Calculated properties

[r²SCAN] a-GaZnO (Ga:Zn = 1:5), O atom (bonded to 1 Ga and 2 Zn; 2.91 Å from the defect) at an O vacancy (charge +2; the missing O was bonded to 1 Ga and 2 Zn; nearest metals Ga at 1.8 Å, Zn at 2.1 Å, Zn at 2.5 Å, Zn at 3.2 Å and Zn at 3.6 Å) (remark: such values missed their lab check; a learned potential made the glass): ¹⁷O C_Q = 4.47 MHz, EFG asymmetry parameter η = 0.38
[LAK on r2SCAN geometries] amorphous In-Ga oxide (In:Ga = 1:1), O atom (bonded to 2 In and 1 Ga at 1.81 to 2.17 Å), defect-free, quenched sample 6 (remark: such values missed their lab check; a learned potential made the glass): ¹⁷O C_Q = 4.32 MHz
[LAK on r2SCAN geometries] amorphous In-Ga-Zn oxide (In:Ga:Zn = 1:3:6), O atom (bonded to 2 Ga and 1 Zn at 1.84 to 1.97 Å), defect-free, quenched sample 7 (remark: such values missed their lab check; a learned potential made the glass): ¹⁷O C_Q = 4.90 MHz
[HSE06 on r2SCAN geometries] a-InGaZnO (In:Ga:Zn = 1:3:2), O atom (bonded to 3 Ga; 2.76 Å from the defect) at an O vacancy (charge +2; the missing O was bonded to 2 Ga and 1 Zn; nearest metals Ga at 2.0 Å, Zn at 2.2 Å, Ga at 2.2 Å, Ga at 2.9 Å and Ga at 2.9 Å) (remark: such values missed their lab check; a learned potential made the glass): ¹⁷O C_Q = 6.19 MHz